Calculations on NdRh2P2 (P4/nmm) with r2SCAN yield a phonon energy at 50% accumulation of the 77 K electrical resistivity of 14 meV.
With r2SCAN, we obtain for ZrSiSe (P4/nmm) a phonon energy at 50% accumulation of the 77 K electrical resistivity of 18 meV.
With r2SCAN, we obtain for ScIr3B (Pm-3m, #221) a phonon energy at 50% accumulation of the 77 K electrical resistivity of 11 meV.
With PBEsol + SOC, we obtain for YIrAl5 (P4/mmm, #123) a phonon energy at 50% accumulation of the 77 K electrical resistivity of 16 meV.
Calculations on MoAs2 (C2/m, #12) with r2SCAN yield a phonon energy at 50% accumulation of the 77 K electrical resistivity of 17 meV.
Calculations on IrAl4Ge (I41/amd, #141) with r2SCAN yield a phonon energy at 50% accumulation of the 77 K electrical resistivity of 13 meV.
With PBEsol + SOC, we obtain for BaPtGe (P213, #198) a phonon energy at 50% accumulation of the 77 K electrical resistivity of 9.3 meV.
Calculations on BaMg2Si2 (I4/mmm, #139) with r2SCAN yield a phonon energy at 50% accumulation of the 77 K electrical resistivity of 17 meV.
Calculations on Y2Cu2In (P4/mbm, #127) with r2SCAN yield a phonon energy at 50% accumulation of the 77 K electrical resistivity of 11 meV.
With PBEsol, we obtain for Ti3P-type Ta3Si a phonon energy at 50% accumulation of the 77 K electrical resistivity of 13 meV.
Calculations on ScAu3 (Pmmn, #59) with r2SCAN yield a phonon energy at 50% accumulation of the 77 K electrical resistivity of 8.1 meV.
Calculations on half-Heusler LiInSn with PBEsol + SOC yield a phonon energy at 50% accumulation of the 77 K electrical resistivity of 4.5 meV.
Calculations on B8 AlP with r2SCAN yield a phonon energy at 50% accumulation of the 77 K electrical resistivity of 22 meV.
Calculations on DyZn5 (P6/mmm, #191) with r2SCAN yield a phonon energy at 50% accumulation of the 77 K electrical resistivity of 9.4 meV.
With PBEsol + SOC, we obtain for YZnSn (P63/mmc) a phonon energy at 50% accumulation of the 77 K electrical resistivity of 13 meV.
With r2SCAN, we obtain for La3Sn7 (Cmmm, #65) a phonon energy at 50% accumulation of the 77 K electrical resistivity of 3.1 meV.
With r2SCAN, we obtain for MoCoB (Pnma, #62) a phonon energy at 50% accumulation of the 77 K electrical resistivity of 23 meV.
Calculations on IrSn2 (Fm-3m, #225) with PBEsol + SOC yield a phonon energy at 50% accumulation of the 77 K electrical resistivity of 11 meV.
Calculations on Rb (Im-3m, #229) with r2SCAN yield a phonon energy at 50% accumulation of the 77 K electrical resistivity of 4.4 meV.
With r2SCAN, we obtain for DyIr2Si2 (I4/mmm, #139) a phonon energy at 50% accumulation of the 77 K electrical resistivity of 12 meV.
Calculations on cubic Laves phase LaNi2 with r2SCAN yield a phonon energy at 50% accumulation of the 77 K electrical resistivity of 4.8 meV.
Calculations on CaGa4 (C2/m, #12) with r2SCAN yield a phonon energy at 50% accumulation of the 77 K electrical resistivity of 8.3 meV.
With r2SCAN, we obtain for Ca2InN (Cmcm, #63) a phonon energy at 50% accumulation of the 77 K electrical resistivity of 4.5 meV.
Calculations on Y2RhIrAl (Imm2, #44) with r2SCAN yield a phonon energy at 50% accumulation of the 77 K electrical resistivity of 12 meV.